Simulation summary

crystal	symmetry	system	method	remark	result	observed
half-Heusler ScAuSn	-	-	DFT-PBEsol	without LO-TO splitting	highest phonon wavenumber at q = 0 (without LO–TO splitting) 202 cm-1	-
Co2NiIn	I4/mmm, No. 139	+2.4% biaxial strain in the (001) plane	DFT-r2SCAN	-	D(E) averaged from about 0.2 eV below to about 0.2 eV above EF 0.803 states/eV per atom; mean carrier speed at the Fermi energy 3.449 10⁵ m/s; spin polarization near the Fermi level -58.51 %; maximum spin magnetic moment on a single atom 1.826 Bohr magnetons	-
ZrTiGe2	Pmma, No. 51	-	DFT-PBEsol	-	D(E) averaged from about 0.4 eV below to about 0.4 eV above EF 0.544 states/eV per atom	-
hexagonal diamond (carbon)	-	+1% biaxial strain in the (0001) plane	SCC-DFTB (tight binding)	-	reciprocal of the direction-averaged inverse hole effective mass 0.565 m0; total energy per atom referenced to zero strain 5.138 meV per atom; half-trace of the in-plane stress tensor (compression negative) 14.21 GPa	unstrained C (diamond, Fd-3m): hole mass 1.1 m_e (300 K)
Ag3VO4 (silver orthovanadate)	P-1, No. 2	+1% biaxial strain in the (001) plane	DFT-r2SCAN	-	electron effective mass m* 1.45 m0	-
Zr4S5Se3	-	freestanding sheet, +1.6% biaxial strain in its plane	GFN1-xTB (tight binding)	-	reciprocal of the direction-averaged inverse hole effective mass 1.686 m0; total energy per atom referenced to zero strain 4.222 meV per atom; mean in-plane stress (σxx + σyy)/2 (negative in compression) 0.973 N/m	-
V2TaNbO8	Immm, No. 71	-0.8% uniaxial strain along [001]	DFT-PBE	-	net magnetic moment μ 0.33 μB/atom	-
Janus SnSSe	-	-	PBE+D3(BJ)	-	reciprocal of the direction-averaged inverse hole effective mass 0.696 m0	-
CsCl-type AuZn	-	-	MS2	-	D(E) averaged from about 0.2 eV below to about 0.2 eV above EF 0.231 states/eV per atom; mean carrier speed at the Fermi energy 15.28 10⁵ m/s	-
TaNbO5	P2/m, No. 10	+2.4% biaxial strain in the (001) plane	DFT-r2SCAN	-	V/N 18.0 Å^3/atom	-
Mg2TiSiO6	R3, No. 146	-1.6% biaxial strain in the (10-10) plane	PET-MAD-S 1.6 (machine-learned potential)	-	V/N 9.2 Å^3/atom	-
EuIn2As2	P6_3/mmc, No. 194	-	DFT-PBEsol	-	unit-cell edge length a 4.210 Å; cell length c 17.51 Å; density 6.567 g/cm3; ⟨dNN⟩ 2.768 Å; d_min(As–first shell) 2.703 Å; d_max from As to its first coordination shell 3.027 Å	a = 4.205, c = 17.887 Å (hexagonal), density 6.438 g/cm³ (hexagonal, single crystal, 90 K, calculated from X-ray cell)
PbSi3C4	P3m1, No. 156	-	GFN1-xTB (tight binding)	-	reciprocal of the direction-averaged inverse hole effective mass 1.504 m0; Hill-averaged shear modulus GH 108.5 GPa; Hill-averaged Young's modulus 269.7 GPa; single-crystal elastic constant C11 336.8 GPa; single-crystal elastic constant C12 109.1 GPa	-
Ni2GeSi	Pmn2_1, No. 31	+1% biaxial strain in the (001) plane	SevenNet-l3i5 (machine-learned potential)	-	V/N 12.9 Å^3/atom	-
Ti2CrFe	P4/mmm, No. 123	on the lattice of V2CrFe	DFT-PBE	-	computed band gap 0.00 eV	-
InGaSe2	-	sheet, +3.2% uniaxial strain along a shortest lattice vector	DFT-PBE	-	⟨dNN⟩ 2.588 Å; out-of-plane distance between the outermost atoms 5.080 Å; d_min(Se–first shell) 2.533 Å; d_max from Se to its first coordination shell 2.658 Å; lateral strain ε_lat (in-plane) -0.828 %	-